r²SCAN-D4//ωB97X-D3(BJ) run on intermediate species in the vapor-phase ligand exchange of TiBr4 with AlI3 producing TiBr3I and AlBrI2, total spin 0, having both the existing and the new bonds (remark: not checked against measurements) finished: relative enthalpy ΔH at 298 K (isolated reactants taken as zero) = -30.3 kJ/mol
PBE0-D3(BJ)//ωB97X-D3(BJ) run on the product complex of the gas-phase ligand exchange IrCl(CO)3 + Zn(C2H5)2 → Ir(C2H5)(CO)3 + Zn(C2H5)Cl, singlet (remark: not checked against measurements) finished: relative enthalpy ΔH at 298 K (isolated reactants taken as zero) = -102.1 kJ/mol